Calculated properties

We ran r2SCAN on orthorhombic AuAs (space group Cmcm) (remark: without LO-TO splitting) and found that its highest zone-center phonon frequency is 180 cm⁻¹.
We ran PET-OMat-S (machine-learned potential) on hexagonal SrPt3Cu2 (space group P6/mmm) (remark: without LO-TO splitting) and found that its highest zone-center phonon frequency is 248 cm⁻¹.
We ran PET-MAD-S 1.6 (machine-learned potential) on tetragonal SrAgF4 (space group I4/mcm) (in the CaAgF4 lattice) (remark: without LO-TO splitting) and found that its highest zone-center phonon frequency is 465 cm⁻¹.
When hcp cadmium (space group P6_3/mmc) is calculated with r2SCAN (remark: doubtful: two programs disagree under PBEsol; without LO-TO splitting), the highest zone-center phonon frequency is 85 cm⁻¹.
When Li3LuBr6 (space group R3) is calculated with PBEsol (remark: without LO-TO splitting), the highest zone-center phonon frequency is 274 cm⁻¹.
When tetragonal ordered In0.2Al0.8P0.6As0.4 (space group I-4m2) (in the InGa4P3As2 lattice) is calculated with PBEsol (remark: without LO-TO splitting), the highest zone-center phonon frequency is 445 cm⁻¹.
When Y2Ni2GeSi (space group P-6m2) is calculated with PBEsol (remark: without LO-TO splitting), the highest zone-center phonon frequency is 323 cm⁻¹.
We ran rVV10 on BaCa2I6 (space group R-3m) (on the lattice of BaPb2I6) (remark: without LO-TO splitting) and found that its highest zone-center phonon frequency is 189 cm⁻¹.